First-principles data

crystal  space group  system  theory  remark  result
4H-SiC  P63mc  Cl on C's site next to P on Si's site, 4H polytype, charge +2, on the C site with 4 Si at 1.89 Å and the Si site with 4 C at 1.89 to 1.90 Å, atom: P with 3 C at 1.80 to 1.81 Å and 2 Si at 2.42 to 2.44 Å, part of the defect  r²SCAN ΔSCF  such values missed their lab check, which had only other elements  P 2p XPS chemical shift vs. P on the Si site (q = +1) -1.61 eV; initial-state contribution to the P 2p core-level shift relative to substitutional P on the Si site in charge state +1 -1.34 eV; core-hole screening contribution to the P 2p binding-energy shift with respect to substitutional P_Si with charge +1 -0.27 eV
2H-WSe2  P63/mmc  complex formed by a P dopant on a Se site and a Mo dopant on a W site, 2H polytype, at the measured lattice, charge -1, atom: P with 2 W at 2.43 Å and 1 Mo at 2.44 Å, part of the defect  r²SCAN ΔSCF  such values missed their lab check, which had only other elements  P 2p XPS chemical shift vs. P on the Se site (q = -1) 0.01 eV; initial-state contribution to the P 2p core-level shift relative to substitutional P on the Se site in charge state -1 0.05 eV; core-hole screening contribution to the P 2p binding-energy shift with respect to substitutional P_Se with charge -1 -0.04 eV
zinc blende Si0.5Ge0.5  -  complex formed by a Sb dopant on a Si site and a P dopant on a Ge site, an ordered alloy, charge 0, atom: P with 3 Si at 2.26 to 2.27 Å, part of the defect  HSE06 ΔSCF on r²SCAN geometries  such values missed their lab check, which had only other elements; one k-point can split like atoms by about 0.3 eV  P 2p XPS chemical shift vs. P on the Ge site (q = +1) -1.75 eV
Si2N2O  Cmc21  P on Si's site next to P on Si's site, charge -2, atom: P with 1 O at 1.70 Å and 1 N at 1.83 Å, part of the defect  PBEsol ΔSCF on r²SCAN geometries  such values missed their lab check, which had only other elements  P 2p XPS chemical shift vs. P on the Si site (q = +1) -6.99 eV
β-Si3N4  P63/m  Hf on Si's site next to P on Si's site, charge -1, atom: P with 3 N at 1.62 to 1.71 Å and 2 Si at 2.47 Å, part of the defect  PBEsol ΔSCF on r²SCAN geometries  such values missed their lab check, which had only other elements  P 2p XPS chemical shift vs. P on the Si site (q = +1) -3.51 eV
InP  -  complex formed by an In vacancy defect and P on the In site, charge -1, atom: P with 3 In at 2.52 to 2.53 Å, 2.2 Å from the defect  HSE06 ΔSCF on r²SCAN geometries  such values missed their lab check, which had only other elements; one k-point can split like atoms by about 0.3 eV  EB(P 2p) − EB(P 2p, perfect crystal) -0.93 eV
zinc-blende GaP  F-43m  Zr on Ga's site, charge +1, atom: P with 3 Ga at 2.38 Å and 1 Zr at 2.51 Å, 2.5 Å from the defect  HSE06 ΔSCF on r²SCAN geometries  such values missed their lab check, which had only other elements; one k-point can split like atoms by about 0.3 eV  EB(P 2p) − EB(P 2p, perfect crystal) 0.14 eV